[DFT (PBEsol)] rock-salt hafnium carbide [Fm-3m]: density of states within about 0.2 eV of the Fermi energy = 0.142 states/eV per atom
[LAK] Ti2Nb2VN5 [I4mm]: density of states within about 0.2 eV of the Fermi energy = 0.484 states/eV per atom
[DFT (PBE)] Na2TaBiO6 [P4/mmm], -1% uniaxial strain along [100] (remark: doubtful): density of states within about 0.2 eV of the Fermi energy = 0.134 states/eV per atom
[DFT (PBEsol)] Ag5NiSn2 [Pmm2], +6.75% shear strain between [001] and [010]: density of states within about 0.2 eV of the Fermi energy = 0.356 states/eV per atom, strain energy = 5.484 meV atom⁻¹, shear stress component = 1.515 GPa
[DFT (PBEsol)] TiPdSi2 [P2_1/m], +2.4% biaxial strain in the (100) plane: density of states within about 0.2 eV of the Fermi energy = 0.345 states/eV per atom, strain energy = 8.655 meV atom⁻¹, average in-plane stress (σxx + σyy)/2 (tensile > 0) = 3.931 GPa
[PW91] PdIr [R-3m], +2.4% biaxial strain in the (0001) plane, other dimensions held: density of states within about 0.2 eV of the Fermi energy = 1.237 states/eV per atom, mean magnitude of the group velocity on the Fermi surface = 3.982 10⁵ m/s
[PBE+D3(BJ)] ScSbSeTe2 [R3m] (remark: doubtful): density of states within about 0.2 eV of the Fermi energy = 0.022 states/eV per atom
[DFT (PBEsol)] TaVRu2 [P4/mmm]: density of states within about 0.2 eV of the Fermi energy = 0.960 states/eV per atom, mean magnitude of the group velocity on the Fermi surface = 3.537 10⁵ m/s
[r²SCAN+rVV10] VSnAs2Cl2 [P2/m], at 0.5 GPa: density of states within about 0.2 eV of the Fermi energy = 0.515 states/eV per atom, DOS spin polarization near EF = 37.62 %, highest spin moment of any atom = 1.378 Bohr magnetons
[DFT (PBE)] ordered Zr0.5Hf0.5Si0.5Ge0.5 [Pmmm], on the lattice of ZrTiSiGe: density of states within about 0.2 eV of the Fermi energy = 0.406 states/eV per atom, mean magnitude of the group velocity on the Fermi surface = 4.541 10⁵ m/s
[DFT (PBEsol)] Cu3CS [Amm2]: density of states within about 0.2 eV of the Fermi energy = 0.532 states/eV per atom
[MS2] ordered NbW0.5Mo0.5S3Se, 2D sheet: density of states within about 0.2 eV of the Fermi energy = 0.508 states/eV per atom